First-principles data

We ran r²SCAN+U on CoLaB₅O₁₀ [P2₁/c, no. 14] (remark: the magnetic order is undecided) and found that its site magnetic moment (max.) is 2.63 Bohr magnetons, its magnetization is 0.22 T and its E(lowest non-FM order) − E(FM) is 0.0 meV per magnetic atom.
We ran r²SCAN on a (211)-oriented surface of Ga₂CuTi [P4/mmm, no. 123] and found that its surface energy is 1.77 J/m².
We ran r²SCAN on ScP [P6₃/mmc, no. 194] and found that its G-modulus is 69 GPa and its E-modulus is 169 GPa.
We ran r²SCAN on Bi₂ScLi₃ [P-3m1, no. 164] and found that its ρ is 6.35 g cm⁻³, its E_compound − E_competing phases is 12 meV/atom, its cohesion energy is 2.91 eV atom⁻¹ and its density of states at the Fermi level is 0.08 per eV per atom.